Calculated properties

Ni5Fe4, thin (100)-oriented layer, about 11 Å thick ({110} on the underlying cubic axes) | HSE06 hybrid DFT (remark: doubtful: the run may have ended in a false, metastable or unconverged electronic or spin state) | N(E) within ~0.2 eV of EF 0.204 states/eV per atom | spin polarisation of the electronic states near the Fermi level -11.57 %
Zn7SSe6 in Imm2, neutral S-on-Se antisite (site 2 of 3), 28-atom cell, from the pure elements | rev-vdW-DF2 (remark: doubtful: it includes the strain energy of another functional's geometry) | ΔEf -0.4 eV